{"compound": "Cs3Y3PuO8", "space_group": "R-3m", "method": "DFT (r2SCAN)", "Pu-projected spin moment magnitude from a calculation with spin-orbit coupling [μ_B]": 3.37, "total ms (with SOC) [μB per formula unit]": 3.83}
{"compound": "Hf4CoCu3", "space_group": "Pmm2", "method": "DFT (r2SCAN)", "Hf-projected spin moment magnitude from a calculation with spin-orbit coupling [μ_B]": 0.11, "Co-projected spin moment magnitude from a calculation with spin-orbit coupling [μ_B]": 0.87}
{"compound": "copper platinum oxide (CuPtO₄)", "space_group": "No. 109", "method": "DFT (r2SCAN)", "Cu-projected spin moment magnitude from a calculation with spin-orbit coupling [μ_B]": 0.82, "Pt-projected spin moment magnitude from a calculation with spin-orbit coupling [μ_B]": 0.26, "total ms (with SOC) [μB per formula unit]": 0.88}
{"compound": "half-Heusler BiGdPd", "method": "r2SCAN+rVV10", "Gd-projected spin moment magnitude from a calculation with spin-orbit coupling [μ_B]": 7.04}
{"compound": "intermetallic Ti₃Sn", "space_group": "No. 223", "method": "DFT (r2SCAN)", "Ti-projected spin moment magnitude from a calculation with spin-orbit coupling [μ_B]": 0.82, "total ms (with SOC) [μB per formula unit]": 3.47}
{"compound": "intermetallic GdAu", "space_group": "No. 63", "method": "DFT (r2SCAN)", "Gd-projected spin moment magnitude from a calculation with spin-orbit coupling [μ_B]": 7.10}
{"compound": "sodium manganese plutonium chloride (NaMnPuCl₆)", "space_group": "No. 163", "method": "r2SCAN+U+rVV10", "Mn-projected spin moment magnitude from a calculation with spin-orbit coupling [μ_B]": 4.49, "Pu-projected spin moment magnitude from a calculation with spin-orbit coupling [μ_B]": 4.54}
{"compound": "RbBa2NpO5", "space_group": "Immm", "method": "DFT (r2SCAN)", "Np-projected spin moment magnitude from a calculation with spin-orbit coupling [μ_B]": 1.70}
{"compound": "GeI₆V₂", "space_group": "No. 12", "method": "r2SCAN+U+rVV10", "V-projected spin moment magnitude from a calculation with spin-orbit coupling [μ_B]": 2.71, "total ms (with SOC) [μB per formula unit]": 6.00}
{"compound": "NiPt3Ag2", "space_group": "P-3m1", "method": "DFT (r2SCAN)", "Ni-projected spin moment magnitude from a calculation with spin-orbit coupling [μ_B]": 1.11, "total ms (with SOC) [μB per formula unit]": 1.38}
{"compound": "plutonium fluoride (Pu₂F₅)", "space_group": "No. 72", "method": "DFT (r2SCAN)", "Pu-projected spin moment magnitude from a calculation with spin-orbit coupling [μ_B]": 4.73}
{"compound": "Fe5Pd6Pt", "space_group": "Immm", "method": "DFT (r2SCAN)", "Fe-projected spin moment magnitude from a calculation with spin-orbit coupling [μ_B]": 3.33, "Pd-projected spin moment magnitude from a calculation with spin-orbit coupling [μ_B]": 0.37, "Pt-projected spin moment magnitude from a calculation with spin-orbit coupling [μ_B]": 0.37, "total ms (with SOC) [μB per formula unit]": 18.51}
{"compound": "BrNPu", "space_group": "No. 129", "method": "r2SCAN+rVV10", "Pu-projected spin moment magnitude from a calculation with spin-orbit coupling [μ_B]": 3.51, "N-projected spin moment magnitude from a calculation with spin-orbit coupling [μ_B]": 0.21, "total ms (with SOC) [μB per formula unit]": 3.84}
{"compound": "FeO₇SbYb₂", "space_group": "No. 74", "method": "r2SCAN+U", "Yb-projected spin moment magnitude from a calculation with spin-orbit coupling [μ_B]": 0.82, "Fe-projected spin moment magnitude from a calculation with spin-orbit coupling [μ_B]": 3.99, "total ms (with SOC) [μB per formula unit]": 1.84}
{"compound": "intermetallic Zr₄FePt", "space_group": "No. 124", "method": "DFT (r2SCAN)", "Fe-projected spin moment magnitude from a calculation with spin-orbit coupling [μ_B]": 2.17, "total ms (with SOC) [μB per formula unit]": 1.52}
{"compound": "intermetallic ScTaCoRu", "space_group": "No. 216", "method": "DFT (r2SCAN)", "Co-projected spin moment magnitude from a calculation with spin-orbit coupling [μ_B]": 1.42, "total ms (with SOC) [μB per formula unit]": 1.05}
{"compound": "iron vanadium telluride (FeVTe₄)", "space_group": "No. 31", "method": "r2SCAN+rVV10", "V-projected spin moment magnitude from a calculation with spin-orbit coupling [μ_B]": 1.49, "total ms (with SOC) [μB per formula unit]": 0.75}
{"compound": "scandium nickel iridium boride (Sc₂NiIr₅B₂)", "space_group": "No. 127", "method": "DFT (r2SCAN)", "Ni-projected spin moment magnitude from a calculation with spin-orbit coupling [μ_B]": 1.02}
{"compound": "rubidium scandium uranium sulfide (Rb₃Sc₃US₈)", "space_group": "No. 166", "method": "r2SCAN+rVV10", "U-projected spin moment magnitude from a calculation with spin-orbit coupling [μ_B]": 1.74}
{"compound": "bismuth chromium tin oxide (BiCrSnO₆)", "space_group": "No. 102", "method": "r2SCAN+U", "Cr-projected spin moment magnitude from a calculation with spin-orbit coupling [μ_B]": 2.42}
{"compound": "rubidium silver uranium chloride (Rb₃Ag₂UCl₉)", "space_group": "No. 12", "method": "r2SCAN+U", "U-projected spin moment magnitude from a calculation with spin-orbit coupling [μ_B]": 1.78, "total ms (with SOC) [μB per formula unit]": 1.89}
{"compound": "manganese gold sulfide (Mn₂AuS₄)", "space_group": "No. 227", "method": "DFT (r2SCAN)", "Mn-projected spin moment magnitude from a calculation with spin-orbit coupling [μ_B]": 3.59, "total ms (with SOC) [μB per formula unit]": 7.00}
{"compound": "barium yttrium neptunium oxide (Ba₂YNpO₆)", "space_group": "No. 12", "method": "DFT (r2SCAN)", "Np-projected spin moment magnitude from a calculation with spin-orbit coupling [μ_B]": 1.69}
{"compound": "K5CoO2Te", "space_group": "P4/mmm", "method": "r2SCAN+rVV10", "Co-projected spin moment magnitude from a calculation with spin-orbit coupling [μ_B]": 1.68, "O-projected spin moment magnitude from a calculation with spin-orbit coupling [μ_B]": 0.16}
{"compound": "Ba2Mn2NpN6", "space_group": "R-3m", "method": "DFT (r2SCAN)", "Mn-projected spin moment magnitude from a calculation with spin-orbit coupling [μ_B]": 1.42, "Np-projected spin moment magnitude from a calculation with spin-orbit coupling [μ_B]": 1.72}
{"compound": "lead copper manganese chloride (PbCu₂MnCl₈)", "space_group": "No. 2", "method": "r2SCAN+U+rVV10", "Cu-projected spin moment magnitude from a calculation with spin-orbit coupling [μ_B]": 0.44, "Mn-projected spin moment magnitude from a calculation with spin-orbit coupling [μ_B]": 4.03, "total ms (with SOC) [μB per formula unit]": 3.00}
{"compound": "strontium magnesium iridium oxide (SrMgIrO₆)", "space_group": "No. 149", "method": "DFT (r2SCAN)", "Ir-projected spin moment magnitude from a calculation with spin-orbit coupling [μ_B]": 0.31, "total ms (with SOC) [μB per formula unit]": 0.79}
{"compound": "Ca2FeIr3Si4", "space_group": "P-4m2", "method": "DFT (r2SCAN)", "Fe-projected spin moment magnitude from a calculation with spin-orbit coupling [μ_B]": 2.07}
{"compound": "Tl2OsCl4F2", "space_group": "C2/m", "method": "r2SCAN+rVV10", "Os-projected spin moment magnitude from a calculation with spin-orbit coupling [μ_B]": 0.90}
{"compound": "intermetallic BaScBi", "space_group": "No. 139", "method": "r2SCAN+rVV10", "Sc-projected spin moment magnitude from a calculation with spin-orbit coupling [μ_B]": 0.53, "total ms (with SOC) [μB per formula unit]": 0.95}
{"compound": "plutonium rhenium boride (PuReB₂)", "space_group": "No. 62", "method": "DFT (r2SCAN)", "Pu-projected spin moment magnitude from a calculation with spin-orbit coupling [μ_B]": 3.91}
{"compound": "RbNiU2S4", "space_group": "Cmcm", "method": "DFT (r2SCAN)", "Ni-projected spin moment magnitude from a calculation with spin-orbit coupling [μ_B]": 0.19, "U-projected spin moment magnitude from a calculation with spin-orbit coupling [μ_B]": 2.08, "total ms (with SOC) [μB per formula unit]": 4.77}